HSE06//r2SCAN+rVV10 gives the reaction 1/2 O2(g) → O(surface) on O-adsorbed GaAs(110) (θ = 13.3 O/nm², initially adsorbate-free surface) (lateral cell area of 1.35 nm²) (remark: r2SCAN+rVV10 missed its lab check on metals; a rebuilt layer, which a real surface needn't reach) a mean energy of reaction for building up this coverage from zero of -2.36 eV and a mean differential reaction energy over the coverage step from 8.9 per nm² to this coverage of -2.29 eV.

PBE0-D3(BJ) on r2SCAN+rVV10 geometries predicts that one CO molecule in amorphous-phase GeS$_{2}$ (remark: not checked against measurements; a learned potential made the glass) has a median lowest-site insertion energy E$_{ins}$ (5 cells, free-gas reference, negative = bound) of -0.28 eV.

r2SCAN+rVV10 predicts that the band of the antisymmetric deformation of CH3 bonded to Si (6 modes per cell) at the reacting site after the step SiMe3(NMe2) → SiMe3* + NMe2* on clean Al(111) (lateral cell size 1.1 nm²) (remark: such values missed their lab check in r2SCAN+rVV10; the product may have lower forms) has an intensity-weighted centroid of the harmonic frequencies of 1442 cm^-1 and a harmonic frequency with H replaced by D of 1040 cm^-1.

PBEsol ΔSCF on r2SCAN+rVV10 geometries gives an O atom (bonded to 2 H, and to Hf of the surface; donating 2 H bonds to O) of intact adsorbed H2O on hydroxylated m-HfO$_{2}$(001) slab with 7.6 bridge-bonded OH per nm² of surface (θ = 0.95 nm⁻²) (remark: not checked against measurements) an O 1s binding energy shift relative to O bonded to 2 H in gas-phase H$_{2}$O of -1.11 eV.

r2SCAN+rVV10 predicts that a lone Zn adatom on stepped Au(111) at the B step (triangular microfacet) has an E$_{step}$ − E$_{terrace}$ (adatom at the lower step edge) of -0.551 eV.

r2SCAN meta-GGA predicts that the Hf–Fe complex (Hf$_{\mathrm{Ga}}$–Fe$_{\mathrm{Ga}}$) in monoclinic Ga$_{2}$O$_{3}$ (lowest formation energy configuration for each q) (remark: the supercell may bias an open shell's anisotropy; not checked against measurements) has a lowest principal elastic dipole moment at charge 0 (positive sign: defect expands the lattice) of 12.6 eV, a second-largest principal component of the elastic dipole tensor for charge state 0 (positive if the defect expands the lattice) of 12.9 eV and a largest principal value of the elastic dipole tensor in charge state 0 (positive for lattice expansion) of 15.3 eV.

RPBE//rev-vdW-DF2 predicts that the surface reaction Si$_{3}$H$_{8}$(ads) → SiH$_{3}$SiH$_{2}$SiH$_{2}$(ads) + H(ads) on Ni/Si-terminated NiSi(111) initially covered with PF$_{3}$ at 2.6 per nm² (simulation cell of 1.16 nm² in the surface plane) (remark: an adsorbed state may be short-lived; the reactant is unbound in this method, so this means little) has an E$_{a}$ from the adsorbed reactant of 0.51 eV.

HSE06 hybrid DFT predicts that Sb on La's site in hexagonal La2O3 [P-3m1] (charge -1, spin 1/2, about Cs symmetry, nucleus: O with 3 La at 2.28 to 2.33 Å, 3.02 Å from the atom with the most spin) (remark: this charge is never the stable one) has an isotropic hyperfine parameter a for ¹⁷O of -15.4 MHz, a ¹⁷O anisotropic HFCC A$_{aniso}$ (A∥ = A$_{iso}$ + 2A_aniso) of -2.68 MHz, a Voronoi spin population of the atom of 0.027 electrons, a s contribution to the site's PAW-sphere spin magnetisation of 0.002 electrons and a local p-channel spin population (PAW-sphere projection) of 0.013 electrons.

r2SCAN meta-GGA gives Ir migration by the vacancy mechanism in RhSi [Pnma] (on Rh's site, paired with a vacancy of Rh, axes b < a < c) (remark: not checked against measurements; activation energies built on it missed their lab check) an activation energy for migration in the [100] direction of 3.08 eV, an upper bound on E$_{m}$ for in-plane migration in (001) of 3.34 eV, an upper limit on the migration energy for diffusion in all three dimensions of 3.88 eV and a peak energy of the highest impurity–vacancy exchange step, measured from the most strongly bound impurity–vacancy pair of 3.08 eV.

ωB97X-D3(BJ) gives the product complex of the gas-phase protolysis Mo(N(CH3)2)4 + (CH3)2NNH2 → Mo(CH3N(CH3)NH)(N(CH3)2)3 + HN(CH3)2 (singlet) a ΔS with respect to the free reactants at 298 K and 1 bar of -184.6 J/(mol K) and a Hirshfeld partial charge summed over the first reactant's atoms of 0.08 e.

r2SCAN meta-GGA predicts that a dangling bond of Si3≡Si• type near the Si(001)/SiO$_{2}$ interface (0.7 Å into the Si from interface 2, total charge +1, reaction: Si-H → bare Si + H in a nearby bond) (remark: one path at one site in one model; the products have a lower arrangement; only H's modes are counted; the same calculation in HSE06 missed its lab check) has a zero-point energy correction to the forward activation energy, with hydrogen of -0.066 eV, a ZPE(TS) − ZPE(initial state), D isotope of -0.047 eV, a zero-point energy correction to the reverse barrier for hydrogen of -0.088 eV, a change in reverse barrier height due to zero-point energy, D case of -0.062 eV, a change in reaction energy due to zero-point energy, for hydrogen of 0.022 eV and a ΔZPE of reaction for D of 0.015 eV.

r2SCAN meta-GGA gives magnesium at the symmetric [$\bar{1}$11] tilt boundary Σ7 (321) of fcc iridium (Ir-site substitution, solute areal density 3.62 nm⁻²) (remark: the solute changed the boundary's structure) a shortest Mg-Ir contact of 2.66 Å, a Bader charge on the magnesium solute of 1.65 e and a GB expansion along the plane normal, referenced to the clean GB of 0.07 Å.